DFT results

According to transition-state theory on r2SCAN+rVV10, the reaction [C4H9O3P]H* + MoO2Cl2 → [C4H9O3P]MoO2Cl* + HCl at a full inhibitor layer of butylphosphonic acid (bound by BuPO3H2 + OH* → PC4H10O3* + H2O; 0.7 per nm²) on SiOCH, modeled as methylated amorphous SiO₂ with 2.8 Si-CH₃ and 1.4 OH per nm² (1.45 nm² cell, gas at 10 Pa) (remark: not checked against measurements; from a constrained structure, not a true saddle; one patch of a glass that a learned potential made; the constraint may raise the top; the slab may have a lower form; with estimated vibrations) has a log10(r_net / s⁻¹) per site at 250 °C, competing reactions neglected of 1.7, a log10(r_net / s⁻¹) per site at 400 °C, competing reactions neglected of 1.2 and a log10(r_net / s⁻¹) per site at 550 °C, competing reactions neglected of 1.0.